Simulation summary

Task: estimate the HSE06 (partly with r2SCAN force constants) + T-matrix result for interstitial Mg in wurtzite ZnO (space group P63mc) (charge +2) (remark: not checked against measurements; the defect's scattering is probably a little low; a charged defect's resonance can depend on the cell's size; rough, as an atom is too loosely held to be harmonic).
Answer: lowest resonance frequency of phonon scattering from scattering phase shifts, sharp and broad resonances alike 0.57 THz

Q: What does PBEsol (partly with r2SCAN force constants) + T-matrix give for a Ta-on-Al substitution (Ta_Al) in zinc-blende aluminium phosphide (space group F4̄3m) (q = +2) (remark: not checked against measurements; the defect's scattering is probably a little low; a charged defect's resonance can depend on the cell's size; from a small supercell, whose images affect the defect strongly)?
A: The lowest resonance frequency of phonon scattering from scattering phase shifts, sharp and broad resonances alike is 2.1 THz.

Task: estimate the HSE06 (partly with r2SCAN force constants) + T-matrix result for a K-on-Mg substitution (K_Mg) in rock-salt magnesia (q = -1) (remark: not checked against measurements; the defect's scattering is probably a little low; a charged defect's resonance can depend on the cell's size).
Answer: lowest resonance frequency of phonon scattering from scattering phase shifts, sharp and broad resonances alike 7.1 THz

Q: What does r2SCAN + T-matrix give for P on Al's site in zinc-blende AlAs (space group F-43m) (neutral) (remark: not checked against measurements)?
A: The lowest resonance frequency of phonon scattering from scattering phase shifts, sharp and broad resonances alike is 2.0 THz.

Task: estimate the r2SCAN + T-matrix result for a H-on-C substitution (H_C) in 3C-carborundum (+1 charge state, H relaxes to an interstitial-like position next to the vacated site) (remark: not checked against measurements; the defect's scattering is probably a little low; a charged defect's resonance can depend on the cell's size).
Answer: lowest resonance frequency of phonon scattering from scattering phase shifts, sharp and broad resonances alike 4.8 THz